Computed values

Within LAK on r2SCAN geometries, an H atom (of a hydroxyl; nearest O at 0.982 and 1.85 Å; its O has Ga at 1.95 Å (which has 5 O), In at 2.14 Å (6 O)) at interstitial H (charge +1; as a hydroxyl; nearest metals Ga at 2.3 Å, Ga at 2.7 Å, In at 2.8 Å, Zn at 2.9 Å and In at 3.0 Å) in amorphous InGaZnO4 cooled from the melt at 3 K/ps (remark: such values missed their lab check, which had only other elements; a learned potential made the glass; includes a lasting rearrangement of the glass) is found to have a ²H quadrupolar coupling constant (C_Q) of 0.243 MHz and an asymmetry ηQ of the quadrupole coupling tensor of 0.04.